{"formula": "HfSc", "sg": "P4/nmm", "xc": "r2SCAN+D4, from the Fermi surface", "average plasma frequency [eV]": 2.86}
{"formula": "LaSb2O", "sg": "Pmn21", "xc": "r2SCAN, for the best-conducting or the mean polarisation", "remark": "above a zero of ε1 at 0.19 eV that is too damped to count", "lowest plasmon energy for the most conductive or the average polarisation [eV]": 13.60}
{"formula": "B4ReW", "sg": "P-6m2", "xc": "r2SCAN", "calculated density [g/cm3]": 12.32, "ΔE vs. competing phases [meV atom⁻¹]": 18, "atomisation energy per atom [eV per atom]": 7.07, "DOS at the Fermi level [per eV per atom]": 0.25}
{"formula": "O11V4Zn", "sg": "C2/m", "xc": "r2SCAN", "elastic shear modulus [GPa]": 48, "Young's modulus E [GPa]": 119}
{"formula": "WC-type NNb", "sg": "P-6m2", "xc": "phonons alone in PBEsol, at 300 K", "electronic mean free path ℓ at room temperature [nm]": 20.4}
{"formula": "Se8S", "sg": "C2", "case": "temperature: 600, bands: hse06, carriers: holes, doping: 19", "xc": "r2SCAN's bands fitted to HSE06's (with spin-orbit coupling)", "band-gap energy of the bands employed, from HSE06 with spin-orbit coupling (SOC) [eV]": 1.99}
{"formula": "CsCl-type RhSc", "xc": "r2SCAN", "calculated density [g/cm3]": 7.42, "ΔE vs. competing phases [meV atom⁻¹]": -132, "atomisation energy per atom [eV per atom]": 5.81, "DOS at the Fermi level [per eV per atom]": 0.27}
{"formula": "F8SSi", "sg": "R3m", "xc": "rev-vdW-DF2", "calculated density [g/cm3]": 1.96, "ΔE vs. competing phases [meV atom⁻¹]": 53}